ordered CdS0.6Te0.4 [I-4m2] / PET-MAD-S 1.6 (machine-learned potential) / bulk modulus: 50 GPa
BaAg4La [F-43m] / PET-OMat-S (machine-learned potential) / energy of formation: -0.1 eV/atom
Na2YKI5Br [P1] / PET-OMat-S (machine-learned potential) / shear modulus (Hill average): 3.94 GPa / Young's modulus (Hill average): 10.22 GPa / Poisson's ratio (Hill average): 0.296 / longitudinal speed of sound in a polycrystal: 1.993 km/s / transverse speed of sound in a polycrystal: 1.072 km/s / elastic Debye temperature: 101.7 K
In2ScAlAs4 [R3m] / GGA-PBEsol / volume: 27 Å³/atom